| Formula | Space group | Method | Remark | Result |
|---|---|---|---|---|
| Sn₃Pt₂S₁₀ | P3̄m1 | BEEF-vdW | doubtful: it includes the strain energy of another functional's geometry | E_form -0.39 eV per atom |
| LaY₄AlO₉ | Cm | WC | - | calculated electronic band gap 3.58 eV |